Computed values

defective BaZrO3 in the perovskite structure with 1 O vacancy and 1 Zr-site Zn per 8 f.u., lowest-energy arrangement identified, zero stress, space group Cm (No. 8) / r2SCAN+rVV10 (remark: not checked against measurements; its symmetry isn't settled) / effective coordination number of Zr 5.8 / largest displacement of Zr from its ideal site 0.18 Å / mean bond length of Zn 2.075 Å / shortest bond of Zn 2.013 Å / effective coordination number of Zn 5 / largest displacement of Zn from its ideal site 0.09 Å